Computed values

With r²SCAN, we obtain for ScF3 (space group Pm-3m) a crystal density of 2.59 g/cc and a cohesion energy of 5.92 eV per atom. When it is measured, the density is 2.53 g/cm³ (293 K) and the cohesive energy is 5.86 eV per atom (heats of formation). With r²SCAN+rVV10, we obtain for ZrSnSe$_4$ (space group P$\bar{3}$m1) a crystal density of 5.60 g/cc, an energy above the convex hull of competing phases of 0 meV atom⁻¹ and a cohesion energy of 4.38 eV per atom. With r²SCAN+rVV10, we obtain for BaSrGdBiO$_6$ (space group P2$_1$) a crystal density of 7.36 g/cc, an energy above the convex hull of competing phases of 10 meV atom⁻¹ and a cohesion energy of 5.50 eV per atom. Calculations on Zr$_4$SnS$_8$ (space group R$\bar{3}$m) with r²SCAN+rVV10 yield a crystal density of 3.99 g/cc, an energy above the convex hull of competing phases of 63 meV atom⁻¹, a cohesion energy of 5.57 eV per atom and a DOS at E$_F$ of 0.39 per eV per atom. With PBEsol, we obtain for Ti$_3$Cu$_2$O (space group P4$_1$32) a crystal density of 6.50 g/cc, an energy above the convex hull of competing phases of 18 meV atom⁻¹ and a DOS at E$_F$ of 0.89 per eV per atom. With r²SCAN+rVV10, we obtain for rhombohedral germanium telluride (no spin) a crystal density of 6.12 g/cc and a cohesion energy of 3.33 eV per atom. In experiments on GeTe (R3m), the density is 6.2 g/cm³ (approximate) and the cohesive energy is 589 kJ/mol (heats of formation). With r²SCAN, we obtain for SrLaMnNbO$_6$ (space group Pc) a crystal density of 5.93 g/cc, an energy above the convex hull of competing phases of -18 meV atom⁻¹ and a cohesion energy of 6.35 eV per atom. With r²SCAN, we obtain for Pt$_{16}$O$_{31}$ (space group Cm) (no spin) a crystal density of 11.75 g/cc and a cohesion energy of 4.39 eV per atom. With PBEsol, we obtain for BiInO$_2$ (space group P6$_3$/mmc) a crystal density of 8.87 g/cc, an energy above the convex hull of competing phases of 35 meV atom⁻¹ and a DOS at E$_F$ of 0.15 per eV per atom. Calculations on CeNp3O8 (space group Cmmm) with r²SCAN yield a crystal density of 10.16 g/cc, an energy above the convex hull of competing phases of 0 meV atom⁻¹ and a cohesion energy of 7.02 eV per atom. Calculations on Cd$_5$In$_2$Te$_8$ (space group I$\bar{4}$m2) with r²SCAN+rVV10 yield a crystal density of 5.75 g/cc, an energy above the convex hull of competing phases of 7 meV atom⁻¹ and a cohesion energy of 2.60 eV per atom. With r²SCAN, we obtain for Sm2Rh3Zn (space group R-3m) a crystal density of 10.36 g/cc, an energy above the convex hull of competing phases of -16 meV atom⁻¹ and a DOS at E$_F$ of 0.58 per eV per atom.